Simulation summary

amorphous Al2O3 surface at a coverage of 7.2 OH per nm², surface Al atom (bonded to 5 O, and to O of the adsorbate; 2.0 Å below the adsorbate-free surface's top heavy atom) beside intact adsorbed hexafluoroacetylacetone (enol), areal coverage of 0.90 per square nanometer by r2SCAN ΔSCF on r2SCAN+rVV10 geometries (remark: its lab check passed, but had no case like this; one small patch, and a learned potential made the glass; the surface is metastable, as it has a lower form; its calibration, in a metal, may not carry over) -> Al 2p3/2 BE (vs. E_vac of the adsorbate-free surface, one-point calibration to experiment) 79.95 eV